Simulation summary

monoclinic (P21/c) Hf0.5Zr0.5O2 with Tb on 18.8% of the cation sites and compensating vacancies on 4.69% of the O sites, stress-free, one quasi-random Hf13Zr13Tb6O61 cell by r2SCAN+rVV10 (remark: not checked against measurements) -> mean optical permittivity 4.54
a-In-Zn-O (cation ratio In:Zn = 1:2), Zn atom (bonded to 4 O; 3.00 Å from the defect) at interstitial H (charge -1; as H on metal; nearest metals Zn at 1.6 Å, Zn at 1.9 Å, In at 2.2 Å, Zn at 3.0 Å and In at 3.4 Å) by LAK on r2SCAN geometries (remark: such values missed their lab check; a learned potential made the glass; usually not the lowest form at this charge) -> quadrupole coupling C_Q of ⁶⁷Zn 44.8 MHz
reaction CH3OH* → CH3O* + H* on Ru(10-15) precovered with 2.2 TMM per nm², 1.35 nm² cell, tmm: trimethylenemethane by rev-vdW-DF2 (remark: this method missed its lab check on clean surfaces' barriers; the layer has a lower arrangement that the search missed; counts from the reactant's rearranged layer; the top may be too high, as its layer is in a higher form than the reactant's; the search may have missed a lower arrangement of the layer; any barrier to entering the layer is left out) -> energy of the transition state relative to the gas-phase reactant -0.33 eV
amorphous phase of In-Ga-Zn-O with 1:3:2 cation stoichiometry, H atom (neighbours Zn at 1.83 Å (which has 4 O), In at 1.97 Å (5 O); nearest O at 2.42 and 2.52 Å) at interstitial H (charge -1; as H on metal; nearest metals Zn at 1.8 Å, In at 2.0 Å, Zn at 2.6 Å, Ga at 2.8 Å and Ga at 2.9 Å) by r2SCAN meta-GGA (remark: such values missed their lab check, which had only other elements; a learned potential made the glass; usually not the lowest form at this charge) -> quadrupole coupling C_Q of ²H -0.025 MHz, field-gradient asymmetry η 0.80
gaseous Zr(NMe2)(OH)2, name: (dimethylamido)dihydroxozirconium by G0W0@ωB97X-D3(BJ)//ωB97X-D3(BJ) (remark: not checked against measurements) -> binding energy of occupied level 13 (counted from the highest, with levels of like energy grouped) 16.8 eV, binding energy of occupied level 14 (counted from the highest, with levels of like energy grouped) 19.7 eV, binding energy of occupied level 15 (counted from the highest, with levels of like energy grouped) 22.7 eV, binding energy of occupied level 16 (counted from the highest, with levels of like energy grouped) 26.9 eV, binding energy of occupied level 17 (counted from the highest, with levels of like energy grouped) 29.4 eV, binding energy of occupied level 18 (counted from the highest, with levels of like energy grouped) 35.4 eV
WH(O)F3···GeH3F product complex formed by gas-phase ligand exchange between WOF4 and GeH4, multiplicity: singlet by ωB97X-D3(BJ) -> W-F distance (bond that the reaction breaks) 2.37 Å, W-F Mayer bond order (bond that the reaction breaks) 0.17, Ge-H distance (bond that the reaction breaks) 3.83 Å, Ge-H Mayer bond order (bond that the reaction breaks) 0.00, W-H distance (bond that the reaction forms) 1.72 Å, W-H Mayer bond order (bond that the reaction forms) 0.94
clean monoclinic ZrO2(-111) slab, O atom (bonded to C, and to Zr of the surface) of intact adsorbed acetone, surface coverage 0.75 nm⁻² by r2SCAN+rVV10 (remark: a bond of the surface opens) -> bond length O-C 1.38 Å, bond length O-Zr (to the surface) 1.98 Å, height above the adsorbate-free surface's top heavy atom 0.7 Å
AlH(CH3)Cl* → Al(CH3)Cl* + H* step on the (001) face of Al/Cu-terminated η2-CuAl, indexed with b < c < a by optB88-vdW//rev-vdW-DF2 (remark: this method puts whole depositions too far uphill) -> reaction energy (each species adsorbed separately) 0.24 eV
a-Ga-Zn-O (cation ratio Ga:Zn = 5:1), O atom (bonded to 3 Ga; 2.67 Å from the defect) (the lower in coupling of 2 such) at an O vacancy holding two H (charge +2; as one H on metal and a hydroxyl; the missing O was bonded to 3 Ga; nearest metals Ga at 1.8 Å, Ga at 1.8 Å, Ga at 2.5 Å, Ga at 3.3 Å and Ga at 3.4 Å) by HSE06 on r2SCAN geometries (remark: such values missed their lab check; a learned potential made the glass; the sign means little, as η is near 1) -> quadrupole coupling C_Q of ¹⁷O -3.61 MHz
chlorine loss from adsorbed SiClCH3 (SiClCH3* → SiCH3* + Cl*) on the Ni/Si-terminated NiSi(010) slab with bulk axes b < a < c by harmonic transition-state theory on RPBE//rev-vdW-DF2 (remark: the surface itself rearranges; the barrier may be too low, as DFT didn't follow the whole path) -> log10 of the forward rate constant in s⁻¹ (200 °C) 7.8, log10 of the forward rate constant in s⁻¹ (300 °C) 8.7, log10 of the forward rate constant in s⁻¹ (400 °C) 9.3, log10 of the backward rate constant in s⁻¹ (300 °C, per site at unit coverages) 5.2
bare monoclinic HfO2(-111), band of the Si-N stretch of N bonded to two C, Hf and Si (mixed with the symmetric Si-C stretch of CH3 bonded to Si; symmetric N-C stretch of CH3 bonded to N; one mode per cell) at the reacting site after the step SiMe2(NMe2)2 → SiMe2(NMe2)* + NMe2*, 1.3 nm² cell by DFT (PBEsol) (remark: the product may have lower forms) -> mean length of the stretching bonds 1.813 Å
amorphous In-Ga-Zn oxide (In:Ga:Zn = 4:2:3), In atom (neighbours O at 2.02, 2.15, 2.15, 2.23 and 2.37 Å; nearest metal Zn at 2.96 Å; 2.27 Å from the defect) at an O vacancy with one H 3.5 Å away (charge 0; as H on metal; the missing O was bonded to 1 In, 1 Ga and 2 Zn; the metals nearest to the vacant site are In at 1.7 Å, In at 2.2 Å, In at 2.3 Å, Zn at 2.9 Å and Ga at 3.4 Å) by HSE06 on r2SCAN geometries (remark: a learned potential made the glass; this form is never the stable one in HSE06) -> net s spin on the atom (in its PAW sphere) 0.022 electrons, net p spin on the atom (in its PAW sphere) 0.029 electrons, net d spin on the atom (in its PAW sphere) 0.010 electrons
reaction Al(C2H5)(Cp)* → Al(C2H5)* + (Cp)* on Al-terminated NiAl(100) by rev-vdW-DF2 (remark: this method missed its lab check; an adsorbate's ring lies on the surface, and has nearly left its metal) -> activation barrier from the adsorbed reactant 0.39 eV
GaSb (F-43m) with Be on 6.25% of the Ga sites (1.1×10²¹ cm⁻³), periodic array of neutral dopants, at the undoped r2SCAN+rVV10 lattice, no spin-orbit coupling by r2SCAN meta-GGA (remark: the same calculation in HSE06 missed its lab check) -> rise of the absorption edge 0.789 eV, optical effective mass of the holes 0.353 m_e, unscreened plasma energy 2.07 eV
TDMASn on bare Al(111), molecularly adsorbed at 0.91 per nm² by r2SCAN+rVV10 (remark: partly dissociated, with a bond stretched by over 18%; at best metastable, as a reacted form is lower in r2SCAN+rVV10) -> deformation energy of the surface 0.57 eV, deformation energy of the adsorbate 2.73 eV, interaction energy of the deformed adsorbate and surface -6.09 eV, nonlocal dispersion term of the adsorption energy -0.84 eV
rutile tin dioxide, Zn-Sb pair (Zn_Sn–Sb_Sn), charge 0, spin 1/2, about Cs symmetry, nucleus: Sb with 6 O at 1.94 to 2.03 Å, part of the defect, 4.99 Å from the atom with the most spin by HSE06 hybrid DFT (remark: the isotropic part lacks core polarization) -> isotropic ¹²¹Sb hyperfine coupling a 0.33 MHz, axial ¹²¹Sb hyperfine coupling b (A∥ = a + 2b) 0.15 MHz
gaseous SbF2, name: antimony difluoride by binary-encounter-Bethe (BEB) theory on G0W0 levels//ωB97X-D3(BJ) (remark: not checked against measurements) -> total electron-impact ionization cross section at 10 eV 0.127 Å², total electron-impact ionization cross section at 12 eV 0.342 Å², total electron-impact ionization cross section at 15 eV 0.739 Å², total electron-impact ionization cross section at 20 eV 1.98 Å², total electron-impact ionization cross section at 30 eV 3.92 Å², total electron-impact ionization cross section at 50 eV 5.65 Å²
the gas-phase protolysis AlH(CH3)2 + CH3CH(CH3)OH → Al(CH3CH(CH3)O)(CH3)2 + H2 by ωB97X-D3(BJ) -> reaction entropy at 298 K and 1 bar -44.1 J/(mol K), zero-point contribution to the reaction enthalpy -14.4 kJ/mol
AlN in non-crystalline form, reaction Al-N + H2S → Al-SH + H-N of one molecule with one Al-N bond, at one 1.81 Å bond picked for a low transition state and for a low product, with the attacked Al bonded to 4 N, and the leaving N to 4 Al at angles of 86°, 109° and 126° to the bond by PBE0-D3(BJ) on r2SCAN+rVV10 geometries (remark: the same calculation in r2SCAN+rVV10 missed its lab check on reaction energies; a learned potential made the glass; other bonds change too; the search is unsure in glasses with a metal; the attacked bond doesn't fully break) -> reaction energy (from the free gas and the empty glass, negative if favourable) -0.32 eV
gaseous SeCl(NMe2), name: chloro(dimethylamido)selenium by PBE0-D3(BJ)//ωB97X-D3(BJ) (remark: not checked against measurements; the ion is at best metastable) -> adiabatic ionization energy 8.01 eV
Co(EtCp)2 → CH3CH2OH thermal ALD of Co on Co(0001), doses: 10 Pa for 2 s then 100 Pa for 10 s, with 5 s purges by a mean-field microkinetic model on optB88-vdW//rev-vdW-DF2 (worse than guessing on published processes) (remark: this model missed its lab check; the model has no sink for the precursor's carbon, so any that stays limits growth; saturation is unsure, as dense layers rebuild the surface; no growth of Co, with solid C favoured; that may be false, as this functional puts deposition too far uphill) -> net Co growth per cycle (100 °C) 0.00 atoms/nm², net Co growth per cycle (200 °C) 0.00 atoms/nm², net Co growth per cycle (300 °C) 0.00 atoms/nm², net Co growth per cycle (400 °C) 0.00 atoms/nm²
reaction MoCp2Cl2* + H* → MoCp2Cl* + HCl* on Mo(110) by harmonic transition-state theory on r2SCAN+rVV10//rev-vdW-DF2 (remark: the same calculation in rev-vdW-DF2 missed its lab check on barriers; an adsorbate's ring lies on the surface, and has nearly left its metal; the barrier may be far too high, as the path may not begin at the reactant's lowest pose; the path's real top is probably higher; probably too high; only an estimate, as no saddle converged) -> log10 of the backward rate constant in s⁻¹ (300 °C, per site at unit coverages) -21.1
aqueous-phase conversion of [Au(C3H3O4)(OH)(H2O)2]⁺ to [Au(C3H2O4)(OH)(H2O)] with release of H2O and H⁺, ligand, in any protonation state: malonate by PBE0-D3(BJ)/SMD//B3LYP-D4 with 12 explicit outer waters (remark: the same calculation in ωB97M-V/SMD missed its lab check; the method's mean absolute error on like measurements is 2.2 log units) -> pKa at 25 °C -0.3
Hf0.75Zr0.25O2 in the tetragonal P42/nmc phase with 3.12% germanium substitution on the cation sublattice, zero stress, one Hf23Zr8GeO64 special quasirandom structure (SQS) by r2SCAN+rVV10 (remark: not checked against measurements) -> shortest edge of the pseudocubic cell 5.051 Å, middle edge of the pseudocubic cell 5.051 Å, longest edge of the pseudocubic cell 5.184 Å
polar orthorhombic (Pca21) HfO2 with Y on 3.12% of the cation sites and F on 1.56% of the anion sites, stress-free, one quasi-random Hf31YO63F cell by HSE06 hybrid DFT -> mean static permittivity (at fixed strain) 20.6, static permittivity along the long axis a (at fixed strain) 18.2, static permittivity along b (at fixed strain) 22.2, static permittivity along the polar axis c (at fixed strain) 21.4
corundum (alumina), Hf-Ga pair (Hf_Al–Ga_Al), charge 0, spin 1/2, about C3 symmetry, nucleus: Al with 6 O at 1.84 to 1.99 Å, 3.37 Å from the atom with the most spin, mean of 3 alike by r2SCAN on HSE06 geometries (remark: this charge is never the stable one) -> quadrupole coupling eQVzz/h of ²⁷Al -2.93 MHz, net spin on the atom (in its Voronoi cell) 0.001 electrons
SnF4 (001), reaction Sn(OCH3)3* + F* + Si(CH3)3(OCH3)(g) → Sn(OCH3)4* + SiF(CH3)3(g) at a top Sn atom (originally bonded to 6 F), periodic surface cell, 1.65 nm² in area by HSE06-D3(BJ)//r2SCAN+rVV10 (remark: not checked against measurements; a state may be metastable) -> reaction energy of the ligand's uptake 0.13 eV
zinc-blende boron nitride, substitutional Mg on the B site, most favourable atomic arrangement for each defect charge by HSEsol (remark: not checked against measurements) -> relaxation volume (charge -1, Fermi level at the valence band top) 9.9 Å³, relaxation volume (charge -1, Fermi level at the conduction band bottom) 9.4 Å³, slope of the formation energy with tensile biaxial strain in the (001) plane (charge -1, Fermi level at the valence band top) -396 meV/%, slope of the formation energy with tensile strain under uniaxial stress along [110] (charge -1, Fermi level at the valence band top) -200 meV/%
amorphous phase of In-Ga-Zn-O with 1:4:1 cation stoichiometry, O atom (bonded to 1 In and 2 Ga; 2.85 Å from the defect) at interstitial H (charge -1; as a hydroxyl; nearest metals Ga at 2.4 Å, Zn at 2.5 Å, Ga at 2.8 Å, In at 2.8 Å and Zn at 3.0 Å) by LAK on r2SCAN geometries (remark: such values missed their lab check; a learned potential made the glass; metals trap two of the electrons, and in HSE06 such forms are almost never as stable as charge +1) -> quadrupole coupling C_Q of ¹⁷O 5.23 MHz
acid dissociation [WO2(C2H3O2)(OH)(H2O)2] ⇌ [WO2(C2H3O2)(OH)2(H2O)]⁻ + H⁺ in water, ligand, in any protonation state: acetate by ωB97M-V/SMD//B3LYP-D4 with 12 explicit outer waters (remark: this method missed its lab check; the method's mean absolute error on like measurements is 1.6 log units) -> pKa at 25 °C 3.4, standard Gibbs energy of reaction at 25 °C 19.4 kJ/mol
aqueous oxidation of the Si-Si bond of SiH-Si under the dimer of a nine-atom cage cut from Si(100) and capped with H (a cluster model of silicon) by peracetic acid, 1 M etchant, +3 explicit H2O, multi-step oxidation by ωB97M-V/SMD//B3LYP-D4 (remark: this method missed its lab check) -> Gibbs energy of the reactant complex relative to the separated reactants (25 °C) 21.2 kJ/mol, Gibbs energy of the intermediate relative to the separated reactants (with the bond whole, 25 °C) 83.4 kJ/mol, Gibbs energy of the second transition state relative to the separated reactants (Si-O forms, Si-Si breaks and O-O breaks, 25 °C) 108.4 kJ/mol, Gibbs energy of the product complex relative to the separated reactants (25 °C) -455.3 kJ/mol
near-interface O vacancy with 2 N substituted for 2 O beside it, for amorphous Al2O3 on amorphous InGaZnO4, at a depth of 0.2 Å in amorphous InGaZnO4 from interface 1 by r2SCAN meta-GGA (remark: one site in one model; involves a charge at which two N have bonded as N2 or its anion; the defect moves or rebonds away from this site; includes a wider rearrangement of the stack; an unsure charge correction; its depth differs with its charge; the same calculation in HSE06 missed its lab check) -> transition level above valence band of amorphous InGaZnO4 (+6/+5) 0.93 eV, transition level above valence band of amorphous InGaZnO4 (+5/+4) 0.95 eV, transition level above valence band of amorphous InGaZnO4 (+4/+3) 1.40 eV